Relaxed structures from a DFT study of an N vacancy near the interface of amorphous Al2O3 on amorphous Si3N4

They can include metastable forms and reference structures, such as a clean host or a free molecule. Learned potentials proposed many of the starting structures, and made any amorphous part.

A periodic cell (Al52N71O78Si54, charge -1), relaxed in HSE06:
255
Lattice="11 0 0 0 11 0 0 0 22.616" pbc="T T T"
Si 0.792 3.364 -0.002
Al 9.328 5.506 0.037
Si 1.017 6.573 0.04
Si 5.848 1.181 0.243
N 6.723 2.675 0.245
O 0.196 4.955 0.239
N 4.529 4.727 0.28
N 10.75 1.977 0.43
O 10.675 7.496 0.36
N 0.111 10.249 0.444
Si 10.031 8.966 0.689
Si 6.04 4.203 0.753
Al 1.991 9.831 0.817
N 2.253 3.313 0.876
Al 8.751 2.38 0.954
O 8.598 0.561 1.121
Si 3.155 1.798 1.094
N 1.981 0.609 1.322
Si 3.058 7.035 1.307
Si 3.204 4.708 1.385
N 6.883 9.131 1.405
Si 0.312 0.682 1.512
N 8.805 6.022 1.716
N 6.05 0.574 1.814
Si 7.481 10.7 1.995
N 2.396 8.516 2.054
N 6.438 4.659 2.349
N 4.659 6.972 2.342
N 9.486 8.99 2.272
Si 5.804 8.296 2.491
N 4.028 1.866 2.57
Si 8.641 7.485 2.629
N 8.831 3.158 2.692
Si 8.137 4.737 2.668
Si 4.848 0.361 3.043
N 10.926 0.319 3.143
N 3.707 4.476 3.071
N 4.79 9.553 3.088
Si 5.111 5.483 3.171
N 7.071 7.468 3.339
Si 3.167 9.184 3.436
Si 9.693 10.136 3.585
N 8.089 10.786 3.64
Si 3.388 2.926 3.745
N 2.846 10.893 3.868
Si 1.348 0.817 4.042
N 1.697 2.49 3.995
N 0.364 4.927 4.141
N 9.457 7.208 4.066
Si 8.854 3.105 4.44
N 5.597 0.68 4.547
N 8.431 4.959 4.465
Si 10.135 5.811 4.693
Si 7.246 6.437 4.707
N 5.715 5.643 4.802
Si 7.208 0.431 4.967
Si 0.712 3.559 4.979
N 2.759 8.76 5.124
N 10.037 9.502 5.158
N 7.676 2.182 5.295
N 4.032 2.76 5.373
N 10.232 2.795 5.503
Si 9.332 7.975 5.601
Si 2.733 10.459 5.567
N 1.184 0.215 5.671
Si 4.894 1.359 5.901
N 7.636 7.471 6.004
N 10.26 6.679 6.216
N 7.215 10.305 6.342
Si 10.893 10.406 6.346
Si 5.208 5.508 6.416
N 1.501 3.714 6.521
Si 2.958 7.808 6.491
N 3.815 0.247 6.617
Si 3.171 3.419 6.702
N 4.63 7.213 6.731
Si 7.178 2.887 6.811
N 9.76 0.496 7.05
N 3.796 4.931 7.06
Si 7.188 8.666 7.083
N 6.048 1.62 7.186
Si 10.041 2.162 7.168
N 1.853 6.71 7.248
N 6.286 4.361 7.268
Si 8.379 10.687 7.535
Si 0.172 6.489 7.574
N 0.459 9.406 7.615
N 8.796 8.989 7.664
N 8.622 2.859 7.827
N 3.198 8.956 7.849
N 3.491 2.499 8.132
Si 0.884 3.909 8.14
Si 3.529 0.805 8.212
Si 2.946 5.814 8.248
Si 4.566 7.977 8.245
N 0.258 2.367 8.479
N 10.7 5.057 8.477
N 6.19 8.417 8.56
Si 10.172 8.846 8.608
Si 1.833 9.629 8.629
N 2.05 0.298 8.822
Si 6.268 1.093 8.819
N 7.623 0.031 9.043
Si 6.039 4.043 9.034
N 10.682 7.353 8.971
N 2.155 4.579 9.08
N 4.774 0.455 9.367
N 3.836 6.859 9.396
Si 8.29 3.225 9.483
N 6.702 2.529 9.574
Si 3.265 3.405 9.596
N 7.504 4.79 9.592
Si 1.19 1.516 9.677
N 4.67 4.284 10.009
Si 10.59 6.02 9.953
N 9.926 9.777 9.963
Si 6.201 8.423 10.292
N 1.614 9.127 10.264
Si 8.394 10.312 10.424
N 2.339 2.429 10.633
Al 3.078 8.098 10.694
N 9.35 3.055 10.822
O 6.309 6.734 10.843
N 4.709 9.084 10.846
Si 7.675 5.723 10.907
O 9.22 6.177 10.918
Si 0.307 10.027 10.948
Si 4.588 10.829 10.936
N 0.279 0.814 10.972
Al 4.578 5.79 11.036
O 0.722 5.912 11.07
N 7.484 9.036 11.195
Si 9.847 1.582 11.56
N 8.662 0.412 11.664
O 3.263 0.09 11.919
O 3.442 6.883 11.943
N 5.682 0.418 12.113
Al 2.668 1.742 12.306
Al 9.239 3.978 12.432
O 7.684 4.966 12.445
O 10.985 9.554 12.413
O 4.982 5.164 12.803
Al 0.958 5.796 12.767
Al 7.358 0.293 12.876
Al 7.314 8.457 12.972
O 4 2.76 13.079
O 9.822 2.301 13.17
O 2.014 4.445 13.344
O 10.591 4.683 13.251
Al 5.35 1.738 13.427
Al 4.755 10.223 13.387
Al 4.319 7.241 13.465
O 6.177 7.234 13.467
O 1.445 1.695 13.696
O 1.145 7.187 13.711
Al 9.943 9.72 13.709
Al 6.51 5.487 13.827
O 8.883 8.269 13.803
O 7.083 1.762 13.903
Al 0.67 3.356 13.903
Al 3.704 4.402 13.944
O 3.94 8.846 13.897
O 6.625 9.842 13.883
O 8.748 10.9 14.247
O 4.474 0.572 14.468
Al 8.797 1.698 14.824
O 3.836 6.166 14.775
O 0.296 9.872 14.866
Al 1.006 0.54 15.049
Al 0.9 8.208 15.014
O 7.876 5.979 15.072
O 5.984 4.289 15.156
O 8.746 3.405 15.436
Al 8.823 7.428 15.404
Al 7.478 10.266 15.554
O 10.504 1.254 15.704
O 0.597 3.517 15.673
O 3.414 3.688 15.661
O 10.534 7.426 15.938
O 2.346 0.138 16.105
Al 4.277 0.27 16.197
Al 7.51 4.588 16.198
Al 3.097 6.76 16.228
O 2.218 8.293 16.185
O 8.104 8.773 16.332
O 8.167 0.874 16.42
O 6.039 10.709 16.41
Al 4.979 3.485 16.513
O 1.742 5.671 16.513
Al 10.08 3.546 16.582
Al 1.995 3.932 16.69
O 4.901 1.779 16.855
Al 0.148 6.258 17.116
O 9.771 5.167 17.179
Al 6.619 1.315 17.285
Al 2.349 9.731 17.26
Al 9.913 0.827 17.357
O 6.836 3.209 17.362
O 6.782 5.686 17.544
O 4.137 6.82 17.638
O 3.994 10.145 17.603
O 9.583 2.511 17.932
O 9.563 10.211 18.035
O 4.549 4.147 18.104
Al 5.837 6.984 18.214
Al 8.191 8.976 18.225
O 1.495 3.454 18.32
O 6.335 8.627 18.287
O 0.469 0.852 18.388
O 1.312 9.316 18.566
O 0.833 6.466 18.696
Al 5.401 10.114 18.693
O 6.678 0.422 18.845
Al 6.295 4.354 18.757
O 8.919 7.443 18.843
Al 3.651 6.265 19.302
Al 10.947 10.318 19.276
Al 1.485 1.945 19.448
Al 9.188 3.195 19.477
Al 9.131 5.825 19.506
O 7.905 4.514 19.601
O 3.265 1.832 19.726
Al 4.034 3.403 19.702
O 10.325 4.527 19.699
O 5.367 6.176 19.807
Al 1.234 7.849 19.766
Al 1.092 4.845 19.872
O 3.051 7.777 19.945
O 2.939 4.831 19.974
O 7.993 9.498 20.014
O 5.721 3.45 20.208
O 4.489 10.164 20.201
Al 7.89 0.339 20.315
O 8.132 2.149 20.381
O 10.83 8.809 20.355
O 9.793 0.292 20.464
Al 9.175 8.235 20.621
O 1.423 0.565 20.731
O 1.018 3.231 20.949
Al 3.333 0.362 21.022
O 1.057 6.388 21.017
O 9.094 6.494 21.151
Al 4.057 8.658 21.215
Al 7.277 3.548 21.267
O 5.849 8.11 21.512
Al 10.946 0.564 21.712
O 6.726 0.089 21.792
Al 5.319 6.271 21.888
O 2.912 9.771 21.972
O 6.79 5.203 22.164
O 8.782 8.947 22.236
Al 6.972 9.274 22.215
O 8.891 3.811 22.316
N 4.196 1.288 22.422
O 3.847 7.262 22.42

A periodic cell (Al104N143O156Si108, charge +1), relaxed in HSE06:
511
Lattice="11 11 0 -11 11 0 0 0 22.616" pbc="T T T"
Si 0.768 5.965 0.133
Si 0.874 17.188 0.142
Si -5.165 12.14 0.226
Si 5.857 12.16 0.221
N -4.407 13.686 0.209
N 6.651 13.702 0.211
O 0.107 15.727 0.226
N 4.53 4.864 0.282
N 4.514 15.838 0.269
N -0.257 1.99 0.432
N 0.144 10.176 0.443
N -0.257 12.895 0.41
N 0.111 21.262 0.449
O 0.071 7.397 0.55
O 0.031 18.53 0.494
Si -0.815 8.799 0.729
Al 2.014 9.879 0.747
Si -0.85 19.889 0.724
N 2.292 3.25 0.817
Al -9.007 9.914 0.759
N 2.281 14.215 0.786
Si -4.986 15.205 0.757
Si 5.987 15.2 0.758
Al -2.192 2.4 0.962
Al -2.177 13.35 0.967
O -2.389 11.552 1.097
O 8.633 11.587 1.106
Si -7.828 12.742 1.082
Si 3.173 12.738 1.067
O 2.218 5.978 1.167
N 2.188 17.024 1.185
Si 3.22 4.566 1.313
N -9.042 11.634 1.339
N 1.978 11.595 1.311
Si 3.141 15.61 1.286
Si 3.317 7.329 1.386
N -4.079 9.125 1.375
N 6.918 9.165 1.37
Si 3.286 18.316 1.41
Si 0.288 0.686 1.525
Si 0.311 11.622 1.512
N -2.224 6.047 1.665
N -2.225 17.04 1.684
N -4.929 11.574 1.804
N 6.096 11.612 1.807
N 2.441 8.623 2.02
N -8.528 8.686 2.02
Si -3.499 10.697 1.977
Si 7.519 10.728 1.979
N -4.569 4.672 2.328
N 4.685 6.994 2.346
N -1.456 8.954 2.271
N -4.561 15.663 2.337
N -1.457 19.954 2.29
N -6.317 6.999 2.375
Si -5.153 8.347 2.507
Si 5.841 8.379 2.482
N -6.947 12.895 2.546
N 4.036 12.872 2.544
Si -2.37 7.502 2.629
Si -2.385 18.504 2.621
N -2.164 3.171 2.682
Si -2.856 4.743 2.667
N -2.161 14.148 2.676
Si -2.841 15.728 2.676
N 3.683 4.513 2.987
N 4.785 9.605 3.049
Si -6.111 11.399 3.046
Si 4.902 11.412 3.026
N 3.68 15.482 2.97
N -6.174 9.588 3.104
N -0.076 11.308 3.143
N -0.074 0.323 3.155
Si 5.134 5.477 3.178
Si 5.097 16.464 3.167
N -3.932 7.481 3.339
N 7.039 7.51 3.317
Si -7.813 9.291 3.455
Si 3.159 9.293 3.453
Si -1.295 10.113 3.587
Si 9.708 10.121 3.597
N -2.905 10.761 3.625
N 8.102 10.78 3.63
Si -7.624 13.939 3.729
Si 3.365 13.937 3.716
N 2.819 10.949 3.888
N -8.131 10.963 3.89
N 1.69 2.519 3.968
N 1.675 13.521 3.968
N 0.356 4.946 4.114
N -1.582 7.199 4.076
Si -9.656 11.843 4.052
Si 1.318 11.85 4.065
N -1.711 18.176 4.131
N 0.343 15.968 4.155
Si -2.142 3.111 4.438
N -2.579 4.961 4.449
Si -2.135 14.089 4.438
N -5.382 11.717 4.543
N 5.609 11.701 4.54
N -2.573 15.924 4.46
Si -0.865 5.823 4.7
Si -3.754 6.443 4.706
Si -0.897 16.82 4.728
Si -3.704 17.485 4.688
N -5.299 5.646 4.782
N -5.27 16.676 4.78
Si 0.711 3.586 4.97
Si -3.777 11.427 4.966
Si 7.221 11.441 4.965
Si 0.704 14.593 4.975
N -8.237 8.804 5.11
N 2.76 8.798 5.108
N -0.958 9.494 5.161
N -0.949 20.487 5.159
N -3.307 13.172 5.291
N 7.682 13.19 5.285
N -6.964 13.798 5.344
N 4.023 13.787 5.34
N -0.763 2.814 5.492
N -0.757 13.79 5.49
Si -1.685 7.981 5.621
Si -8.262 10.498 5.589
Si 2.714 10.498 5.588
N -9.818 11.239 5.673
N 1.162 11.246 5.688
Si -1.719 19.007 5.676
Si -6.094 12.394 5.896
Si 4.892 12.387 5.889
N -3.381 7.471 6.009
N -3.416 18.488 6.03
N -0.744 6.685 6.216
N -0.762 17.703 6.229
N -3.791 10.305 6.337
N 7.213 10.319 6.336
Si -0.106 21.415 6.344
Si 5.225 5.544 6.406
Si -0.122 10.415 6.356
Si 5.203 16.529 6.41
N 1.507 3.74 6.502
Si 2.958 7.837 6.481
N 1.499 14.732 6.51
Si 2.954 18.835 6.477
N -7.174 11.288 6.617
N 3.813 11.281 6.611
Si 3.179 3.453 6.69
N -6.371 7.238 6.715
N 4.635 7.25 6.721
Si 3.168 14.44 6.689
Si -3.809 13.904 6.803
Si 7.18 13.903 6.805
N 3.804 4.968 7.037
N -1.256 11.506 7.046
N 9.756 11.511 7.028
N 3.789 15.955 7.044
Si -3.826 8.67 7.09
Si 7.153 8.691 7.102
Si -0.955 2.176 7.162
N 1.852 6.735 7.231
N -4.943 12.643 7.18
N 6.048 12.638 7.172
Si -0.955 13.169 7.165
N -4.709 15.381 7.249
N 1.847 17.734 7.23
N 6.283 15.379 7.252
Si -2.631 10.692 7.537
Si 8.383 10.699 7.526
Si 0.174 6.506 7.576
N 8.807 8.989 7.627
N 0.451 9.419 7.621
Si 0.171 17.508 7.578
N 0.456 20.424 7.617
N -2.205 8.991 7.654
N -2.375 2.877 7.814
N -7.806 8.984 7.83
N 3.19 8.986 7.834
N -2.368 13.884 7.816
Si 0.887 3.927 8.128
N -7.5 13.531 8.117
N 3.496 13.523 8.119
Si 0.882 14.925 8.134
Si 2.949 5.84 8.235
Si -6.442 7.998 8.237
Si 4.557 8.006 8.244
Si -7.466 11.838 8.214
Si 3.529 11.83 8.213
Si 2.939 16.836 8.237
N 0.264 2.382 8.461
N -0.298 5.069 8.467
N 0.26 13.38 8.469
N -0.301 16.073 8.472
N -4.819 8.432 8.562
N 6.176 8.451 8.576
Si -0.835 8.856 8.618
Si 1.827 9.65 8.63
Si -9.166 9.653 8.627
Si -0.829 19.86 8.612
N -8.946 11.322 8.813
N 2.049 11.318 8.817
Si -4.73 12.117 8.818
Si 6.268 12.108 8.809
N -0.322 7.362 8.975
N -3.385 11.041 9.041
N 7.622 11.036 9.03
Si -4.958 15.068 9.022
Si 6.037 15.062 9.024
N -0.321 18.367 8.978
N 2.159 4.6 9.061
N 2.153 15.597 9.069
N 3.826 6.888 9.389
N -6.226 11.486 9.371
N 4.774 11.475 9.366
N 3.823 17.883 9.385
Si -2.709 3.247 9.472
Si -2.704 14.254 9.473
Si 3.268 3.43 9.588
N -3.5 4.811 9.579
N 6.705 13.547 9.557
N -4.291 13.556 9.562
Si 3.265 14.426 9.588
N -3.495 15.82 9.579
Si 1.19 1.536 9.672
Si 1.188 12.534 9.676
Si -0.41 6.023 9.951
N -1.084 9.789 9.97
N -6.327 15.311 9.997
N 4.669 15.306 9.999
Si -0.41 17.029 9.955
N -1.087 20.794 9.961
Si -4.808 8.443 10.296
Si 6.188 8.447 10.309
N 1.607 9.148 10.264
N 1.608 20.151 10.26
Si -2.614 10.331 10.431
Si 8.385 10.334 10.43
N 2.341 2.45 10.624
N 2.342 13.445 10.626
Al -7.93 8.119 10.695
Al 3.068 8.119 10.701
N -1.649 3.077 10.812
O -4.7 6.752 10.842
O 6.302 6.756 10.847
N -6.3 9.108 10.846
N -1.648 14.078 10.815
Si -3.336 5.74 10.899
O -1.779 6.163 10.926
N 4.698 9.109 10.862
Si -6.415 10.853 10.939
Si 4.585 10.855 10.94
Si -3.333 16.744 10.902
O -1.778 17.173 10.929
Si 0.3 21.048 10.946
N 0.275 0.836 10.966
Al 4.571 5.81 11.035
Si 0.301 10.048 10.952
N 0.274 11.836 10.97
Al 4.569 16.808 11.033
O 0.722 5.909 11.068
O 0.723 16.916 11.071
N -3.524 9.053 11.202
N 7.475 9.06 11.208
Si -1.157 1.606 11.557
Si -1.159 12.605 11.559
N -2.345 11.438 11.666
N 8.653 11.442 11.662
O 3.436 6.901 11.945
O -7.739 11.111 11.928
O 3.264 11.111 11.936
O 3.437 17.903 11.941
N -5.32 11.432 12.121
N 5.681 11.435 12.12
Al -8.349 12.763 12.307
Al 2.652 12.764 12.309
Al -1.766 4.02 12.405
O -3.337 4.981 12.439
O -0.01 9.587 12.424
Al -1.766 15.018 12.41
O -3.335 15.984 12.441
O -0.02 20.585 12.416
O 4.963 5.175 12.807
Al 0.943 5.8 12.766
O 4.962 16.175 12.805
Al 0.943 16.804 12.769
Al -3.644 11.308 12.885
Al 7.357 11.306 12.885
Al -3.699 8.467 12.978
Al 7.3 8.47 12.986
O -7.011 13.768 13.089
O 3.989 13.767 13.091
O -1.18 2.334 13.175
O -1.184 13.333 13.177
O -0.434 4.712 13.26
O -0.433 15.713 13.261
O 1.986 4.442 13.356
Al -6.262 10.237 13.385
Al 4.731 10.238 13.379
Al -5.655 12.75 13.429
Al 5.348 12.752 13.429
O 1.988 15.445 13.355
O -4.835 7.243 13.477
O 6.163 7.245 13.48
Al -6.698 7.253 13.472
Al 4.301 7.254 13.475
O 1.429 1.707 13.709
O 1.135 7.187 13.715
Al -1.066 9.726 13.712
O 1.427 12.71 13.706
O 1.134 18.191 13.719
Al -1.066 20.725 13.711
Al -4.509 5.495 13.816
O -2.124 8.273 13.81
Al -4.508 16.496 13.818
O -2.126 19.273 13.813
Al 0.623 3.363 13.912
Al 3.679 4.405 13.937
O -7.068 8.859 13.914
O 3.929 8.86 13.919
O -4.382 9.852 13.895
O 6.615 9.856 13.902
O -3.921 12.777 13.922
O 7.082 12.778 13.919
Al 0.626 14.367 13.914
Al 3.68 15.407 13.939
O -2.257 10.911 14.249
O 8.743 10.91 14.247
O -6.519 11.581 14.482
O 4.492 11.579 14.484
O 3.814 6.167 14.784
Al -2.201 12.715 14.83
Al 8.798 12.714 14.827
O 3.815 17.169 14.781
O 0.274 9.861 14.89
O 0.276 20.863 14.885
Al 0.88 8.197 15.019
Al -10.004 11.534 15.046
Al 0.991 11.538 15.04
Al 0.88 19.199 15.025
O -3.139 5.975 15.089
O -3.141 16.977 15.092
O -5.04 15.286 15.159
O 5.957 15.287 15.159
Al -2.186 7.427 15.405
Al -2.185 18.428 15.409
O -2.258 3.425 15.486
O -2.253 14.425 15.487
Al -3.532 10.263 15.554
Al 7.464 10.264 15.561
O -0.5 1.258 15.709
O 0.55 3.574 15.692
O 3.386 3.683 15.665
O -0.502 12.257 15.708
O 0.553 14.568 15.691
O 3.388 14.683 15.664
O -0.475 7.393 15.963
O -0.475 18.398 15.966
O -8.669 11.13 16.111
O 2.331 11.137 16.099
Al -3.535 4.577 16.184
Al 3.103 6.764 16.244
O 2.194 8.278 16.198
Al -6.744 11.257 16.198
Al 4.257 11.263 16.198
Al -3.529 15.574 16.182
Al 3.098 17.765 16.24
O 2.192 19.281 16.204
O -2.897 8.774 16.341
O 8.104 8.775 16.345
O -4.969 10.685 16.45
O -2.835 11.864 16.424
O 8.16 11.866 16.42
O 6.03 10.677 16.479
Al -6.047 14.461 16.496
Al 4.95 14.467 16.502
Al -0.941 3.572 16.641
O 1.755 5.685 16.619
Al -0.935 14.575 16.646
O 1.752 16.683 16.598
Al 1.971 3.932 16.691
Al 1.973 14.931 16.692
O -6.114 12.76 16.884
O 4.893 12.763 16.88
Al 0.161 6.289 17.186
Al 2.318 9.729 17.245
Al 0.166 17.288 17.186
O -1.224 5.186 17.345
Al -8.677 9.721 17.269
Al -4.38 12.296 17.288
Al 6.624 12.312 17.294
O -1.22 16.188 17.343
Al -1.099 11.812 17.353
Al 9.903 11.805 17.353
O -4.169 14.181 17.351
O 6.826 14.196 17.362
O -4.205 5.678 17.573
O -7.024 10.114 17.593
O 3.966 10.117 17.586
O -4.202 16.668 17.58
O 4.15 6.823 17.659
O 4.146 17.822 17.653
O -1.418 2.485 17.956
O -1.411 13.492 17.963
O -1.465 10.203 18.083
O 9.536 10.201 18.086
O -6.432 15.153 18.089
O 4.553 15.152 18.097
Al -5.162 6.972 18.236
Al 5.846 6.966 18.241
Al -2.807 8.959 18.229
Al 8.195 8.955 18.236
O 1.491 3.422 18.32
O -4.641 8.608 18.32
O 6.359 8.603 18.318
O 1.5 14.419 18.316
O 0.469 0.807 18.366
O 0.469 11.812 18.365
O 1.306 9.276 18.569
Al -5.59 10.105 18.634
Al 5.421 10.112 18.604
O 1.323 20.278 18.604
Al -4.673 15.297 18.73
Al 6.305 15.327 18.742
O 0.783 6.44 18.82
O -2.03 7.451 18.828
O -4.286 11.376 18.842
O 6.72 11.395 18.848
O 0.805 17.441 18.805
O -2.044 18.446 18.842
Al 3.646 6.231 19.295
Al -0.038 10.302 19.285
Al 3.644 17.232 19.293
Al -0.038 21.291 19.296
Al 1.476 1.905 19.411
Al -1.811 5.765 19.362
Al 1.474 12.91 19.423
Al -1.818 16.768 19.386
Al -1.797 3.152 19.508
Al -1.786 14.15 19.523
O -3.089 4.471 19.608
Al -6.977 14.373 19.64
O -3.084 15.461 19.609
O -7.739 12.801 19.694
O 3.264 12.797 19.703
Al 4.017 14.377 19.659
O -0.662 4.458 19.755
O -5.649 6.166 19.841
Al 1.257 7.854 19.794
O -0.658 15.469 19.772
Al 1.101 4.773 19.901
O 5.344 6.196 19.865
Al 1.097 15.803 19.919
Al 1.26 18.824 19.854
O 2.949 4.79 19.955
O 3.038 7.724 19.989
O 2.94 15.796 19.975
O 3.07 18.733 19.991
O -3.011 9.434 20.136
O 7.978 9.44 20.13
O 4.519 10.158 20.14
O -6.49 10.176 20.163
O -5.297 14.434 20.191
O 5.704 14.431 20.196
Al -3.102 11.288 20.309
Al 7.904 11.3 20.309
O -0.129 8.775 20.41
O -2.877 13.082 20.366
O 8.139 13.101 20.396
O -0.145 19.783 20.408
O -1.211 11.242 20.472
O 9.79 11.263 20.471
Al -1.78 8.174 20.604
Al -1.788 19.176 20.621
O 1.41 11.503 20.693
O -9.6 11.553 20.709
O 1.039 3.179 20.949
O 1.035 14.129 20.916
Al -7.679 11.359 20.967
Al 3.348 11.355 20.959
O -1.914 6.442 21.076
O -1.917 17.443 21.098
O 1.12 6.175 21.19
Al -6.912 8.717 21.177
Al 4.089 8.703 21.157
Al -3.773 14.401 21.222
Al 7.236 14.436 21.213
O 1.132 17.303 21.151
O -5.107 8.1 21.485
O 5.86 8.11 21.536
Al -0.063 0.562 21.712
Al -0.05 11.478 21.708
Al -5.714 6.346 21.847
Al 5.328 6.337 21.833
O -4.254 11.068 21.796
O 6.757 11.086 21.794
O -8.134 9.786 21.894
O 2.918 9.78 21.907
O -4.196 5.284 22.198
Al -3.921 9.234 22.159
Al 7.071 9.261 22.157
O -4.164 16.274 22.216
O -2.155 3.825 22.318
O -2.093 8.707 22.306
O -2.217 14.729 22.296
O -2.122 19.77 22.301
O 3.807 7.386 22.443
N -6.818 12.218 22.408
N 4.209 12.225 22.401
Al -2.404 5.563 22.524
O -7.117 7.45 22.48
Al -2.274 16.483 22.542
Si 0.794 3.366 22.599
Si 0.788 14.238 22.572
